Computed values

Calculations on orthorhombic FrClF₄ (Immm, orthorhombic) with r²SCAN + spin-orbit coupling yield an energy separation of the spin-split valence bands of 0.00 meV, a linear spin-splitting coefficient for holes of 0.00 eV Å, a magnitude of the conduction-band spin splitting of 0.00 meV and a spin-splitting strength α in the conduction band of 0.00 eV Å. Calculations on Li6Pb2O7 (P-1) with r²SCAN shifted to the HSE06 gap yield an E_onset (direct absorption, α = 1/μm) of 2.99 eV, a calculated absorption threshold measured from the band-gap energy of 0.18 eV, an E_onset (direct absorption, α = 10/μm) of 3.73 eV, a linear absorption coefficient (direct transitions, 589 nm) of 0.00 per μm and a limiting efficiency of a 0.5-micrometre-thick solar cell based on the direct absorption spectrum of 4.9 %. With r²SCAN+rVV10, we obtain for triclinic C₁₆H₁₃N₃O₄S₂ (P1̄, triclinic) a C 2p electron count per atom (filled states) of 2.8, a normalized first moment of the occupied C 2p projected density of states about the VBM of -4.43 eV, a H 1s electron count per atom (filled states) of 0.7, a normalized first moment of the occupied H 1s projected density of states about the VBM of -5.00 eV, an O 2p electron count per atom (filled states) of 4.8 and a normalized first moment of the occupied O 2p projected density of states about the VBM of -3.10 eV. Calculations on W6MoCr (P4/mmm) with DFT-r2SCAN yield a volume-normalised absorption cross-section of a small spherical particle in water over 400–700 nm of 9.9 μm²/μm³ and a volume-normalised absorption cross-section of a small spherical particle in water over 700–1350 nm of 4.6 μm²/μm³. With DFT-r2SCAN, we obtain for IrPt3 (P4/nmm) a partial DOS of Ir 5d states at E_F per eV and Ir atom of 1.17 and a partial DOS of Pt 5d states at E_F per eV and Pt atom of 1.45. Calculations on orthorhombic Ca-Cu-Zn compound CaCuZn₃ (Cmcm, orthorhombic) with DFT-r2SCAN yield a V/N of 17.9 Å3/atom. Calculations on monoclinic C₁₆H₁₀CrO₆S (P2₁/m, monoclinic) with r²SCAN + spin-orbit coupling yield an energy separation of the spin-split valence bands of 0.00 meV, a linear spin-splitting coefficient for holes of 0.00 eV Å, a magnitude of the conduction-band spin splitting of 0.00 meV and a spin-splitting strength α in the conduction band of 0.00 eV Å. Calculations on trigonal Ti-Fe-Co compound Ti₃Fe₂Co (P3̄m1, trigonal) with DFT-r2SCAN yield a logarithmic derivative of the magnetic moment with respect to volume of 4.66 and an inverse volume compressibility of 141 GPa.